Calculated properties

## O migration toward the Si/Ti-terminated (210) face of TiSi from just beneath it, axes b < c < a, the most weakly bound atom of an adsorbed layer of 10.3 O atoms/nm² (10 per cell), with the others left on the surface, from its most stable site 2.15 to 4.3 Å deep to that up to 2.15 Å deep
RPBE + harmonic transition-state theory on rescaled rev-vdW-DF2 geometries and vibrations results
remark: not checked against measurements
log10 of the rate constant in s⁻¹ (200 °C): 5.8
log10 of the rate constant in s⁻¹ (300 °C): 7.0
log10 of the rate constant in s⁻¹ (400 °C): 7.9

## cyclo[CH(SiI)CHCHCHCH]* → cyclo[CH(Si)CHCHCHCH]* + I* step on ZrSi2(021) (Si termination, axes c < a < b)
harmonic transition-state theory on optB88-vdW//rev-vdW-DF2 results
remark: the same calculation in rev-vdW-DF2 missed its lab check on barriers
log10 of the forward rate constant in s⁻¹ (200 °C): 12.1
log10 of the forward rate constant in s⁻¹ (300 °C): 12.5
log10 of the forward rate constant in s⁻¹ (400 °C): 12.8
log10 of the backward rate constant in s⁻¹ (300 °C, per site at unit coverages): 3.2

## indium gallium oxide (amorphous, 2 In per 1 Ga), O atom (bonded to 3 In and 1 Ga; 3.39 Å from the defect) at an O vacancy holding two H (charge +2; as one H on metal and a hydroxyl; the missing O was bonded to 4 In; nearest metals In at 2.1 Å, In at 2.2 Å, In at 2.5 Å, In at 2.6 Å and Ga at 3.6 Å)
HSE06 on r²SCAN geometries results
remark: such values missed their lab check; a learned potential made the glass
quadrupole coupling C_Q of ¹⁷O: -2.31 MHz

## amorphous Ga-Zn oxide (Ga:Zn = 5:1), O atom (neighbours Ga at 1.81 Å (which has 4 O), Zn at 1.96 Å (4 O), Zn at 2.13 Å (6 O)), defect-free, quenched sample 5
LAK ΔSCF on r²SCAN geometries results
remark: not checked against measurements; a learned potential made the glass
core-level O 1s binding-energy shift (relative to its element's mean in the defect-free film): -0.62 eV

## GaN(0001) with 0.75 ML Cl (relative to top-layer Ga), ligand transfer Cl* + H(Me2amd) → Me2amd* + HCl (Me2amd = N,N'-dimethylacetamidinate), which hands Me2amd to a top Ga atom (originally bonded to 3 N and 2 Cl), 1.05 nm² cell
HSE06-D3(BJ)//r²SCAN+rVV10 results
remark: r2SCAN+rVV10 missed its lab check on barriers; a higher saddle may lie on the way; a lower path may exist; includes a rearrangement after desorption; the polar slab has an unscreened field; the saddle may be that of another motion
overall barrier (largest rise from any state to a later one, desorption included): 1.55 eV

## B1 MgO, Na replacing Mg complexed with Ga replacing Mg, charge -1, spin 1/2, about C2v symmetry, nucleus: Mg with 6 O at 2.03 to 2.12 Å, 4.31 Å from the atom with the most spin, mean of 2 alike
HSE06 results
remark: this charge is never the stable one
quadrupole coupling eQVzz/h of ²⁵Mg: -4.22 MHz
field-gradient asymmetry η: 0.00
net spin on the atom (in its Voronoi cell): 0.009 electrons
net s spin on the atom (in its PAW sphere): 0.003 electrons
net p spin on the atom (in its PAW sphere): 0.002 electrons
net d spin on the atom (in its PAW sphere): 0.001 electrons

## the reaction Hf(NH2)F4* → Hf(NH)F4* + H* on Hf/N-terminated HfN(100)
harmonic transition-state theory on rev-vdW-DF2 results
remark: this method missed its lab check on barriers
log10 of the forward rate constant in s⁻¹ (200 °C): 0.5
log10 of the forward rate constant in s⁻¹ (300 °C): 2.6
log10 of the forward rate constant in s⁻¹ (400 °C): 4.1
log10 of the backward rate constant in s⁻¹ (300 °C, per site at unit coverages): -1.4

## antipolar orthorhombic (Pbca) Hf0.5Zr0.5O2 with Mg on 3.12% of the cation sites and Ta on 6.25% of the cation sites, stress-free, one quasi-random Zr15Hf14Ta2MgO64 cell
r²SCAN+rVV10 results
remark: not checked against measurements
shortest edge of the pseudocubic cell: 4.999 Å
middle edge of the pseudocubic cell: 5.056 Å
longest edge of the pseudocubic cell: 5.227 Å

## 3C-SiC [F-43m, no. 216], P replacing Si complexed with a C-on-Si antisite, 3C polytype, charge +1, Cs symmetry, local vibrational mode: the 5th highest of 6, mostly of atoms other than the defect's C and P, in a phonon gap
r2SCAN results
remark: its lab check passed, but had no case like this
harmonic wavenumber: 699 cm-1
harmonic wavenumber (¹³C in place of ¹²C at the defect's C): 697 cm-1
harmonic wavenumber (¹³C in place of ¹²C at a C 1.67 Å from the defect's C): 690 cm-1

## Zn_2 cluster adsorbed on Rh(111), lowest form found, unreacted with the surface
r²SCAN+rVV10 results
remark: this method missed its lab check; the slab's magnetism may be an artefact
binding energy per atom against isolated adatoms (positive if bound): 0.05 eV
energy to detach one atom as an isolated adatom: 0.09 eV
energy per atom relative to the bulk metal: -0.46 eV
binding energy per atom against free atoms (positive if bound): 2.15 eV

## transition state in the aqueous oxidation of the Ge-Ge bond of GeH2(OH)-GeH3 (a cluster model of germanium) by H2O2 with NH3, 3 further explicit waters, etchant at 1 mol/L, its parts already together, one-step oxidation; at this point: 2 Ge-O bonds form, Ge-Ge breaks, O-O breaks and H transfer
B3LYP-D4/C-PCM results
Ge-Ge distance (bond to the leaving group): 2.623 Å
magnitude of the imaginary frequency: 480 cm-1
Ge-O distance (forming bond): 1.910 Å
angle between the forming bond and the bond to the leaving group: 68 degrees

## OH-terminated m-ZrO2(-111) (4.5 bridging OH nm⁻²), surface O atom (bonded to 3 Zr, and to B of the adsorbate; 0.9 Å below the adsorbate-free surface's top heavy atom) beside intact adsorbed BF3, coverage 0.75 per nm²
HSE06 ΔSCF on r²SCAN+rVV10 geometries results
remark: its lab check passed, but had no case like this; a bond of the surface opens
core-level O 1s binding energy (from the vacuum level of the adsorbate-free surface, calibrated to one measured line): 536.13 eV
core-level O 1s binding-energy shift (relative to the substrate's own line): 1.50 eV